Computed values

At the PET-MAD-S 1.6 (machine-learned potential) level, HfTi2N3 [P-3m1] (remark: without LO-TO splitting) shows a highest optical phonon frequency at Γ of 559 cm^-1.